DFT results

With harmonic transition-state theory on rev-vdW-DF2, we obtain for the reaction AlH2F* → AlHF* + H* on Ru(0001) (remark: this method missed its lab check on barriers) a log10 of the reverse reaction rate per site in s⁻¹ at unit coverages and 300 °C of 12.4 and a reactive sticking coefficient at 300 °C (log10) of 0.0.

With DFT-r2SCAN, we obtain for a H$_{\mathrm{i}}$ center in ordered Hf$_{0.5}$Zr$_{0.5}$O$_2$ in Pc, monoclinic (net spin 0 μB at charge +1 and 1 μB at charge 0) (remark: one charge is never the lowest (negative U); the host also self-traps holes; such barriers missed their lab check, and real ones can be far lower) a ΔE$_b$ for hole capture, q = 0 (classical, from potential energy curves along the configuration coordinate) of 1.65 eV.

With r2SCAN+rVV10, we obtain for C2H6 adsorbed on hydroxylated anatase TiO2(001), with 4.7 terminal OH per nm² (coverage 0.78 per nm², intact) (remark: the real surface's reconstruction is left out) a nearest nonbonded approach of adsorbate H to surface Ti of 3.06 Å, a largest adsorption-induced change in C-H bond length of 0.003 Å and a maximum adsorption-induced C–C bond length change of 0.000 Å.

Calculations on Al/Ni-terminated NiAl(110) with one Al atom 4.2 Å below the surface replaced by Mg with rev-vdW-DF2 (remark: this method missed its lab check on pure metals) yield a substitution energy of Mg for Al relative to bulk Mg and bulk Al of 0.86 eV.

Calculations on L21 InCu$_2$Sc with DFT-PBEsol (remark: not checked against measurements) yield an areal ballistic conductance for transport normal to the (001) plane of 0.546 ×10¹⁵ S/m², an areal ballistic conductance for transport normal to the (110) plane of 0.557 ×10¹⁵ S/m², an areal ballistic conductance for transport normal to the (111) plane of 0.594 ×10¹⁵ S/m² and an orientation-averaged ballistic conductance per unit area of 0.568 ×10¹⁵ S/m².

With r2SCAN+rVV10, we obtain for HF-dosed m-ZrO$_2$($\bar{1}$11), initially clean, at an uptake of 1.5 HF nm⁻² (1.33 nm² cell) (remark: from a provisional projection) a mean ICOHP per F-Zr bond, added F with 1 Zr neighbors of -4.55 eV and a mean ICOBI per F–Zr bond, added F with 1 Zr neighbors of 0.53.

With PBEsol on rescaled r2SCAN geometries, we obtain for a free-standing 0.46 nm thick (111) film of Mo in Im-3m (5 atomic layers) (remark: this method missed its lab check on elements' work functions) a work function of 3.95 eV.

With DFT-r2SCAN, we obtain for an O atom (neighbours Ga at 1.89 Å (which has 4 O), Ga at 1.93 Å (5 O), Zn at 2.15 Å (4 O), Zn at 2.22 Å (4 O); 2.39 Å from the defect) at interstitial H (charge -1; as H on metal; nearest metals Ga at 1.6 Å, Zn at 2.1 Å, Ga at 2.7 Å, Ga at 3.1 Å and Ga at 3.2 Å) in amorphous In-Ga-Zn oxide (In:Ga:Zn = 1:2:1) (remark: not checked against measurements; a learned potential made the glass; usually not the lowest form at this charge; includes a lasting rearrangement of the glass; without the cell's charged background, about 0.2 eV higher per unit of positive charge; with the core hole its sign may differ) an initial-state O 1s core-level shift (CLS) from the mean O binding energy in the defect-free film of 0.50 eV and an initial-state contribution to the O 1s binding energy shift, referenced to the same atom with no defect present of 0.43 eV.

With DFT-r2SCAN, we obtain for a Zn atom (bonded to 4 O; to 5 O without the defect; 3.46 Å from the defect) at interstitial H (charge -1; as H on metal; nearest metals Ga at 1.6 Å, Zn at 1.7 Å, In at 2.9 Å, Zn at 3.0 Å and Zn at 3.5 Å) in a-InGaZnO$_4$ (remark: not checked against measurements; a learned potential made the glass; usually not the lowest form at this charge; includes a lasting rearrangement of the glass; without the cell's charged background, about 0.2 eV higher per unit of positive charge; with the core hole its sign may differ) an initial-state Zn 1s core-level shift (CLS) from the mean Zn binding energy in the defect-free film of 0.04 eV and an initial-state contribution to the Zn 1s binding energy shift, referenced to the same atom with no defect present of -0.04 eV.

Calculations on I interstitial migration in copper in Fm$\bar{3}$m, cubic (at rest I takes a site of Cu and pushes that atom out, under 1 bar each of HI and H2, as if the solution stayed dilute and no compound formed) with r2SCAN + harmonic transition-state theory (remark: not checked against measurements; the small cell strains the interstitial, raising its energy; the small cell strains the saddle, raising its energy) yield a common logarithm of the permeability coefficient in atoms per metre per second at 100 °C of -82.2, a common logarithm of the permeability coefficient in atoms per metre per second at 400 °C of -37.7 and a common logarithm of the permeability coefficient in atoms per metre per second at 800 °C of -17.0.

Calculations on an O atom (bonded to 1 In and 2 Ga; 3.18 Å from the defect) at an O vacancy (charge 0; the missing O was bonded to 1 In and 2 Ga; nearest metals Ga at 1.6 Å, Ga at 1.9 Å, In at 2.0 Å, Ga at 3.2 Å and In at 3.2 Å) in amorphous In-Ga oxide (In:Ga = 3:1) with HSE06 on r2SCAN geometries (remark: such values missed their lab check; a learned potential made the glass) yield a C_Q(¹⁷O) of -4.08 MHz.

With r2SCAN+rVV10//rev-vdW-DF2, we obtain for F adlayer on the W(110) surface (1.14 nm² cell) an E$_f$ per adsorbate at 16.7 nm⁻² (average, referenced to F$_2$(g)) of -4.06 eV, an E$_f$ per adsorbate at 17.6 nm⁻² (average, referenced to F$_2$(g)) of -4.02 eV and an E$_f$ per adsorbate at 19.3 nm⁻² (average, referenced to F$_2$(g)) of -3.78 eV.

Calculations on Ca/Si co-substituted wurtzite AlN with cation-site fractions of 25% Ca and 25% Si (stress-free, one quasi-random Al24Ca12Si12N48 cell) with DFT-PBEsol yield a low-frequency dielectric constant for E ⊥ c, clamped cell of 11.41 and an ε$_{zz}$ (static, z ∥ c) at constant strain of 12.61.

Calculations on *Al(CH$_3$)$_2$Cl + *TiF$_4$ → *Al(CH$_3$)$_2$ClF + *TiF$_3$ on Al-terminated Al$_3$Ti(110) with harmonic transition-state theory on optB88-vdW//rev-vdW-DF2 (remark: the same calculation in rev-vdW-DF2 missed its lab check on barriers; only an estimate, as no saddle converged) yield a log10 of the reverse reaction rate per site in s⁻¹ at unit coverages and 300 °C of 3.5.

With DFT-r2SCAN, we obtain for self-trapped holes (a peroxide at charge +2) in amorphous In-Ga oxide (In:Ga = 2:1) (on atoms within a few Å of an O site at the top of the valence band, originally bonded to In at 2.14 Å, In at 2.19 Å, In at 2.20 Å, In at 2.27 Å) (remark: a learned potential made the glass; not checked against measurements, and a related check on crystals missed; one site in one model) a (0/2+) defect level below the bottom of the conduction band of 0.97 eV and a (0/2+) defect level above the top of the valence band of 0.43 eV.

With PBE0-D3(BJ)//ωB97X-D3(BJ), we obtain for the gas-phase dissociative ionization e⁻ + BMe2(OSiH3) → BMe2 + SiH3O⁺ (rearranged) + 2 e⁻ (remark: not checked against measurements) a thermochemical onset at 0 K of 12.49 eV.

With DFT-r2SCAN, we obtain for the S$_{\mathrm{O}}$-S$_{\mathrm{O}}$ complex in zincite (zinc(II) oxide) (charge +2) an average Bader charge of 2 Zn atoms 3.7 Å from the defect center of 1.22 e and a net Bader charge of one zinc atom located 4.6 Å from the centre of the defect of 1.26 e.

Calculations on gaseous Co(NH2NH)Cl with r2SCAN-D4//ωB97X-D3(BJ) yield an energy of the doublet relative to the quartet of 15.0 kJ/mol.

With optB88-vdW//r2SCAN+rVV10, we obtain for the reaction GeH4 → GeH3* + H* on a-HfO$_2$ with a surface OH coverage of 6.7 per nm² (1.19 nm² cell) (remark: r2SCAN+rVV10 missed its lab check on barriers; one patch of a glass that a learned potential made) an E$_{TS}$ − E$_{IS}$, with the adsorbed state as initial state (IS) of 1.47 eV and an apparent barrier (transition state vs. separated reactants) of 1.03 eV.

Calculations on O$_2$_ad → 2 O_ad on Rh(211) with a preadsorbed O layer of 16.9 atoms nm⁻² (1.07 nm² cell) with harmonic transition-state theory on r2SCAN+rVV10//rev-vdW-DF2 (remark: the same calculation in rev-vdW-DF2 missed its lab check on clean surfaces' barriers; the surface itself rearranges; the energy of spin polarization is rev-vdW-DF2's; the layer rearranges into a higher form than its reference, and a lower one may exist; the layer has a lower arrangement that the search missed; may include a further rebuilding of the surface; the layer is metastable; the slab's lower magnetic state isn't used) yield a log10 k$_{fwd}$ (s⁻¹) at 200 °C of 7.0, a log10 k$_{fwd}$ (s⁻¹) at 300 °C of 8.1 and a log10 k$_{fwd}$ (s⁻¹) at 400 °C of 8.9.

Calculations on triclinic Bi$_2$Rh (r2SCAN structure, axes a < b < c) with LAK + Boltzmann transport with a constant relaxation time (remark: the same calculation in r2SCAN missed its lab check on Hall coefficients for a constant mean free path; without dispersion, so weakly bound layers or chains may lie too far apart; a component's sign depends on the scattering that is assumed) yield a 295 K ordinary Hall coeff. (low field, avg. over directions, − for electrons, + for holes) of 11.6 ×10⁻¹⁰ m³/C.

Calculations on the formation of RuH(CH$_2$CHCHCH$_2$)(SiHCl$_2$)(CO)$_2$ from Ru(CH$_2$CHCHCH$_2$)(CO)$_2$ and SiH$_2$Cl$_2$ by gas-phase oxidative addition with PW6B95-D3(BJ)//ωB97X-D3(BJ) (remark: the same calculation in ωB97M-V missed its lab check on transition metals' reaction enthalpies; a species has a lower, rearranged form; the path may end in a higher isomer of the product) yield a heat of reaction ΔH at 298 K of -110.7 kJ mol⁻¹.

With ωB97M-V/C-PCM//B3LYP-D4, we obtain for the aqueous cleavage of the Si-C bond of Si(OH)3-CH2SiH3 (a cluster model of SiC or SiCO) by acid hydrolysis with H3O⁺ (3 further explicit waters, etchant at 1 mol/L, dissociative path) (remark: this method missed its lab check; the change with temperature is unreliable; probably too high, as the hydronium must stay beside the bond) a lg(k/s⁻¹) per bond from Eyring theory at 80 °C and c(etchant) = 1 mol/L of -12.5 and a lg(k/s⁻¹) per bond from Eyring theory at 160 °C and c(etchant) = 1 mol/L of -9.7.

Calculations on the transition state (TS) of CH$_3$CH$_2$SH(g) + SiH(NH$_2$)$_3$(g) → H$_2$(g) + Si(NH$_2$)$_3$(SCH$_2$CH$_3$)(g) (singlet path; second reactant: a molecular model of a hydride on nitride; surface modeled: silicon nitride) with ωB97X-D3(BJ) yield a d(H–S) of the breaking bond of 1.72 Å, a Mayer bond index of the breaking H···S bond of 0.33, a d(Si–H) of the breaking bond of 1.73 Å, a Mayer bond index of the breaking Si···H bond of 0.42, a H–H bond-forming distance of 0.95 Å and a Mayer bond order of the nascent H–H bond of 0.44.

With PBE0-D3(BJ) on r2SCAN+rVV10 geometries, we obtain for the reaction Ge-O + H2O → Ge-OH + H-O of one molecule with one Ge-O bond in amorphous GeO2 (at one 1.76 Å bond picked as typical, with the attacked Ge bonded to 4 O, and the leaving O to 2 Ge at an angle of 126° to the bond) (remark: the same calculation in r2SCAN+rVV10 missed its lab check on reaction energies; a learned potential made the glass; other bonds change too) an energy of reaction from the separated gas molecule and glass, negative when energetically favored of 0.11 eV.

With RPBE-D3//r2SCAN+rVV10, we obtain for SiH$_3$Cl adsorbed on clean Si(100)-(2×2), primitive cell, buckled dimers (coverage 0.85 per nm², intact) (remark: the same calculation in r2SCAN+rVV10 missed its lab check; at best metastable, as a reacted form is lower in r2SCAN+rVV10) an electronic adsorption energy ΔE$_{ads}$, exothermic negative of -0.35 eV.

Calculations on an added Co atom in a-Si$_3$N$_4$ (charge 0, mean over cells' lowest sites) with r2SCAN+rVV10 on r2SCAN geometries (remark: not checked against measurements; a learned potential made the glass; the guest binds to a flaw of the glass in some cells) yield a solution energy relative to bulk Co of 1.22 eV and an E$_{sol}$ vs. isolated Co atom of -3.67 eV.

With RPBE//rev-vdW-DF2, we obtain for SiF$_4$* → SiF$_3$* + F* on the Ni/Si-terminated NiSi(010) surface (lattice parameters b < a < c) an activation energy from the adsorbed reactant of 1.01 eV and an energy of the activated complex relative to the reactant in the gas phase of 1.10 eV.

With r2SCAN+rVV10, we obtain for Ge on Se's site in free-standing monolayer InSe a favored charge state with the Fermi energy at the gap centre of 0.00 e.

Calculations on Al(EtCp)(CH3)2 adsorbed on Al/Co-terminated CoAl(110) with detailed balance with unit sticking on rev-vdW-DF2 (remark: this method missed its lab check on binding energies; some starts fell apart, so it may be short-lived) yield a log10 k$_{des}$ (s⁻¹) at 200 °C of -7.2, a log10 k$_{des}$ (s⁻¹) at 300 °C of -2.2 and a log10 k$_{des}$ (s⁻¹) at 400 °C of 1.2.

Calculations on a single gas-phase pair of neutral P and Lu atoms (lowest electronic state found, spin-unrestricted) with scalar-relativistic PBE0 (remark: unlike r2SCAN's) yield a N$_α$ − N$_β$ at R = 1.2 Å of 0.00.

Calculations on a Zn atom (bonded to 5 O; 2.88 Å from the defect) at interstitial H (charge +1; as a hydroxyl; nearest metals Zn at 2.5 Å, In at 2.6 Å, Ga at 2.7 Å, In at 2.8 Å and Zn at 2.9 Å) in amorphous indium gallium zinc oxide with an atomic ratio of In:Ga:Zn = 1:1:4 with LAK on r2SCAN geometries (remark: such values missed their lab check; a learned potential made the glass) yield a ⁶⁷Zn quadrupole coupling C_Q (eQV_zz/h) of 12.3 MHz.